First-principles data

r²SCAN gives substitutional sulfur on the oxygen site in YAsO (Cm) (1-in-10 replacement) a density of states within about 0.4 eV of the Fermi level of 0.141 states/eV per atom.

DFT-LDA predicts that the SrCoNi$_{2}$ (11-20) surface (R-3m) (6.0 Å thick film) has a work function of 3.36 eV.

PET-MAD-S 1.6 (machine-learned potential) predicts that La$_{2}$Pd$_{6}$In (P-3m1) has a volume of 20.1 Å³/atom.

BLYP gives substitutional silver on the copper site (site 2 of 2) in pseudolyonsite (copper(II) orthovanadate) (1-in-6 replacement) (remark: not the ground state; doubtful: the moment doesn't fit the electron count, so bands are partly filled on this k-mesh) a net spin moment of the cell of 2.887 μB and a largest spin moment on one atom of 0.508 μB.

HSE gives the (100) surface of CdHg4Se2Te3 (I-4m2) (9.0 Å film) a computed band gap of 1.26 eV.

HSE predicts that Sr$_{2}$CaO$_{3}$ (P-3m1) has an energy of formation of -2.82 eV/atom.

optPBE-vdW gives substitutional tin on the vanadium site in CsVCl$_{6}$ (F-43m) (1-in-4 replacement) a substitution energy of 1.96 eV.

r²SCAN predicts that a neutral molybdenum vacancy (site 4 of 7) in Ti$_{3}$Mo$_{13}$ (Amm2) (32-atom supercell) has a density of states within about 0.4 eV of the Fermi level of 0.736 states/eV per atom.

r²SCAN predicts that the ScAuAg (1 1 0) surface (P4/mmm) (7.4 Å thick film) has a work function of 4.11 eV.

GGA-PBEsol gives a neutral scandium-on-yttrium antisite in YScSe$_{2}$ (P-3m1) (36-atom supercell, elemental reference states) a defect formation energy of 0.37 eV.

PET-OMat-S (machine-learned potential) predicts that Fe$_{6}$AlSi$_{5}$ (Immm) has a shear modulus (Hill average) of 130.4 GPa, a Young's modulus (Hill average) of 329.2 GPa, a Poisson's ratio (Hill average) of 0.262, a longitudinal speed of sound in a polycrystal of 7.858 km/s, a transverse speed of sound in a polycrystal of 4.462 km/s and an elastic Debye temperature of 672.0 K.

r²SCAN predicts that Ti$_{4}$TaCo$_{5}$ (P4/mmm) has a volume of 13.6 Å³/atom.

r²SCAN gives ordered Ca$_{2}$Co$_{2}$Si$_{0.5}$Ge$_{0.5}$N (C2/m) a density of states within about 0.4 eV of the Fermi level of 0.498 states/eV per atom and an energy of mixing from Ca2Co2GeN and Ca2Co2SiN in the Immm structure of -0.301 meV/atom.

HSE12s gives substitutional zinc on the silicon site in Pd$_{5}$SnSi (P4/mmm) (1-in-4 replacement) a density of states within about 0.4 eV of the Fermi level of 0.193 states/eV per atom.

r²SCAN predicts that the Ag$_{3}$Cu$_{7}$ (1 0 1) surface (P4/mmm) (8.4 Å thick film) has a surface energy of 1.48 J/m2.

r²SCAN gives substitutional nitrogen on the germanium site (site 1 of 2) in ordered Ge$_{0.375}$Si$_{0.625}$ (I-42m) (1-in-12 replacement) a lattice constant a of 5.466 Å, a lattice constant c of 10.76 Å, a mean distance from the doped site to its 4 nearest neighbours of 2.018 Å and a change in volume per atom of -4.351 %.